Computed values

When GaAl3P3As (Pm) is calculated with r²SCAN, the bulk modulus K is 86 GPa.

When monoclinic YCuIn (C2/m) is calculated with GGA-PBEsol, the volume per atom is 20.7 Å3/atom.

We ran GGA-PBEsol on MnP-type ruthenium monophosphide and found that its density of electronic states g(E) within roughly 0.2 eV on either side of the Fermi level is 0.535 states/eV per atom.

When orthorhombic ordered Rb<sub>0.5</sub>Cs<sub>0.5</sub>O<sub>3</sub> (Cmmm) is calculated with LDA, the density of electronic states g(E) within roughly 0.2 eV on either side of the Fermi level is 1.473 states/eV per atom.

When rhombohedral BaPt<sub>3</sub> (R-3m) is calculated with r2SCAN+SOC, the volume per atom is 24.6 Å3/atom.

We ran GGA-PBEsol on monoclinic Au<sub>2</sub>SiSe<sub>3</sub> (Cc) and found that its calculated lowest direct bandgap is 1.149 eV.

When tetragonal Ba<sub>2</sub>SrMg (P4/mmm) (with the lattice vectors of Ba<sub>2</sub>SrZn) is calculated with HSE12s, the density of electronic states g(E) within roughly 0.2 eV on either side of the Fermi level is 1.207 states/eV per atom.

When CsCl-type ScRh is calculated with GGA-PBEsol, the Voigt–Reuss–Hill shear modulus is 61.78 GPa, the Young's modulus (Voigt–Reuss–Hill average) is 163.5 GPa, the elastic stiffness coefficient c<sub>11</sub> is 238.5 GPa, the elastic stiffness coefficient c<sub>12</sub> is 112.0 GPa, the elastic stiffness coefficient c<sub>44</sub> is 60.82 GPa and the VRH Poisson's ratio is 0.323.

When La2AgIn3 (P3m1) (at 6 GPa) is calculated with GGA-PBEsol, the volume per atom is 24.4 Å3/atom.

When Ni2SiO4 (Fd-3m) (+0.8% biaxial strain in the (110) plane) is calculated with Hartree-Fock, the frequency of the lowest Γ-point optical mode (negative values denote imaginary frequencies) is 156.8 1/cm.

We ran HISS on orthorhombic Li<sub>3</sub>RhO<sub>4</sub> (Cmmm) (remark: not the ground state) and found that its volume per atom is 8.6 Å3/atom.

When InAl4P4Sb (R3m) is calculated with GAM, the frequency of the lowest Γ-point optical mode (negative values denote imaginary frequencies) is 47.84 1/cm.

We ran HSE on monoclinic Si<sub>2</sub>S<sub>3</sub>O (C2) ((010) biaxial strain, ε = +1%) and found that its calculated lowest direct bandgap is 4.507 eV, its strain energy per atom is 1.138 meV atom⁻¹ and its average in-plane stress (σ<sub>xx</sub> + σ<sub>yy</sub>)/2 (tensile > 0) is 0.860 GPa.

We ran r²SCAN on Au2CuSbSe4 (I-42m) (at 1 GPa) and found that its ΔV/V is -1.524 %.

When PtCu2Al2 (P3m1) is calculated with LDA, the formation energy per atom is -0.45 eV per atom.

We ran r²SCAN on monoclinic ordered Mg<sub>0.5</sub>Zn<sub>0.5</sub>Hf<sub>0.5</sub>Ti<sub>0.5</sub>N<sub>2</sub> (P2/m) ((001) biaxial strain, ε = +1.2%) and found that its frequency of the lowest Γ-point optical mode (negative values denote imaginary frequencies) is -224.1 1/cm.

When monoclinic Na<sub>4</sub>AgF<sub>4</sub>Br (Cm) is calculated with LDA, the formation energy per atom is -2.23 eV per atom.

We ran GGA-PBEsol on BiGaO3 (R3c) (remark: doubtful) and found that its lattice thermal conductivity κ<sub>L</sub> along c at 300 K is 4.856 W/(m·K).

When rhombohedral GaIn<sub>6</sub>P<sub>2</sub>As<sub>5</sub> (R3m) is calculated with GGA-PBEsol (remark: without LO-TO splitting), the maximum zone-center phonon frequency (no LO-TO splitting) is 340 1/cm.

We ran GGA-PBEsol on hexagonal Hf<sub>4</sub>N<sub>2</sub>AsTe (P-6m2) (with the lattice vectors of Hf<sub>4</sub>C<sub>2</sub>AsTe) and found that its density of electronic states g(E) within roughly 0.2 eV on either side of the Fermi level is 0.391 states/eV per atom.

We ran GGA-PBEsol on Pd3InSnBi (R3) (on the lattice of Au3InSnBi) and found that its frequency of the lowest Γ-point optical mode (negative values denote imaginary frequencies) is 45.88 1/cm.

We ran HSE on hexagonal Ba<sub>2</sub>PtCuSb<sub>2</sub> (P-6m2) and found that its elastic stiffness coefficient c<sub>33</sub> is 76.85 GPa, its elastic stiffness coefficient c<sub>44</sub> is 26.20 GPa, its VRH Poisson's ratio is 0.280, its v<sub>L</sub> (polycrystal) is 3.563 km s⁻¹, its polycrystalline shear wave velocity is 1.970 km s⁻¹ and its Debye temperature from elastic constants is 211.1 K.

We ran HISS on tetragonal SrHfCoAs<sub>2</sub> (I-4m2) and found that its density of electronic states g(E) within roughly 0.2 eV on either side of the Fermi level is 0.209 states/eV per atom, its spin polarization near the Fermi level is 35.68 % and its largest on-site spin moment is 2.077 Bohr magnetons.

We ran HSEsol on trigonal CaYZn<sub>2</sub>Ge<sub>2</sub> (P-3m1) (with the lattice vectors of CaYCu<sub>2</sub>Ge<sub>2</sub>) and found that its density of electronic states g(E) within roughly 0.2 eV on either side of the Fermi level is 0.284 states/eV per atom.

We ran GGA-PBEsol on tetragonal Ni<sub>4</sub>Ag<sub>4</sub>Ge (I4/mmm) (remark: without LO-TO splitting) and found that its maximum zone-center phonon frequency (no LO-TO splitting) is 222 1/cm.

We ran BLYP on hexagonal close-packed lutetium ((11-20) biaxial strain, ε = +3%) (remark: without LO-TO splitting) and found that its maximum zone-center phonon frequency (no LO-TO splitting) is 96 1/cm.

We ran HSE on hexagonal LaPdAs (P6<sub>3</sub>/mmc) and found that its density of electronic states g(E) within roughly 0.2 eV on either side of the Fermi level is 0.225 states/eV per atom.

When tetragonal ordered Ta<sub>0.5</sub>Nb<sub>0.5</sub>Co<sub>2</sub>Al<sub>3</sub> (I4/mmm) (+1% biaxial strain in (100), no Poisson relaxation) is calculated with PET-OMAD-S (machine-learned potential) (remark: without LO-TO splitting), the maximum zone-center phonon frequency (no LO-TO splitting) is 376 1/cm.

We ran HSE on Sc2PdAg (Immm) and found that its volume per atom is 19.0 Å3/atom.

We ran SevenNet-l3i5 (machine-learned potential) on cubic La<sub>2</sub>CuGe (Fm-3m) and found that its Voigt–Reuss–Hill shear modulus is 16.36 GPa, its Young's modulus (Voigt–Reuss–Hill average) is 44.97 GPa, its elastic stiffness coefficient c<sub>11</sub> is 73.72 GPa, its elastic stiffness coefficient c<sub>12</sub> is 52.85 GPa, its elastic stiffness coefficient c<sub>44</sub> is 22.11 GPa and its VRH Poisson's ratio is 0.375.

When akimotoite (magnesium metasilicate) (R-3) ([0001] axis strained uniaxially by +1.5%) is calculated with N12-SX, the calculated electronic band gap is 8.60 eV. When unstrained MgSiO3 (enstatite, Pbca) is measured, the band gap is 8.8 eV (300 K, normal-incidence specular reflectance).

When cubic copper thiophosphate (Cu<sub>3</sub>PS<sub>4</sub>) (P-43m) is calculated with LDA, the formation energy per atom is -0.38 eV per atom.